We ran RPBE on diffusion of the pair of substitutional W and a vacancy on Ta sites along the (11-21) twin boundary in WC-type TaN (remark: not checked against measurements; not relaxed in its magnetic state) and found that its E_seg relative to the same defect in bulk TaN (negative = bound) is -0.99 eV.